DFT (r2SCAN) gives a (110)-oriented surface of CuAgSc4 (space group P4/mmm) (thickness t = 4.6 Å) a work function φ of 3.22 eV. HISS+SOC predicts that a (100)-oriented film of CuNiLaSi2 (film thickness ~8 Å, plane indexed on the ordered lattice) has a work function φ of 3.96 eV. v2-sregTM predicts that a (101)-oriented film of SnInCu (~11 Å thick ({111} of the parent cubic lattice), outermost In replaced by Au) has a work function φ of 4.54 eV. vdW-DF-cx predicts that a (110)-oriented film of AgAu8Pd2 (film thickness ~8 Å, plane indexed on the ordered lattice) has a work function φ of 4.89 eV. DFT (r2SCAN) predicts that a (11-20)-oriented surface of Hf2MgC (space group R-3m) (thickness t = 8.1 Å) has a work function φ of 3.40 eV. BEEF-vdW predicts that a (100)-oriented surface of TaB2 (space group I41/amd) (thickness t = 7.9 Å) has a work function φ of 5.26 eV. Measurements on TaB2 (P6/mmm) find a work function of 4.09 eV (298 K). DFT (r2SCAN) gives a (11-20)-oriented surface of VTi3C2P2 (space group P3m1) (thickness t = 4.7 Å) a work function φ of 4.23 eV. HSE03 predicts that the (001) surface of Nb2Co7 (space group C2/m) (17.5 Å film) (remark: doubtful: the cells may be in different spin or electronic states, so their differences needn't come from the stated change) has a work function φ of 4.67 eV. DFT (r2SCAN) predicts that a (001)-oriented surface of AgCr2S4 (space group C2/m) (thickness t = 10.5 Å) (remark: doubtful) has a work function φ of 5.21 eV. mBEEF gives a (110)-oriented surface of AlPdPtMg (space group F-43m) (thickness t = 17.4 Å) a work function φ of 4.58 eV. DFT (r2SCAN) gives the (10-10) surface of Fe5Si (space group P-3m1) (13.6 Å film) a work function φ of 4.20 eV. r2SCAN+SOC gives a (100)-oriented surface of PtTi2Si2 (space group P4/mbm) (thickness t = 6.2 Å) a work function φ of 3.97 eV. r2SCAN+rVV10 gives a (010)-oriented surface of GaNi4Ta (space group C2/m) (thickness t = 11.7 Å) a work function φ of 4.75 eV. BEEF-vdW gives As at the S position in a sheet of VCu2S4 (1 out of 16) (remark: doubtful) a work function φ of 6.08 eV. r2SCAN+rVV10 predicts that Bi at the Ti position in a sheet of Ti2HfTe6 (1 out of 8) has a work function φ of 5.13 eV. r2SCAN+SOC gives a (10-11)-oriented surface of Ag2Au2Mg3 (space group R-3m) (thickness t = 11.7 Å) a work function φ of 3.71 eV.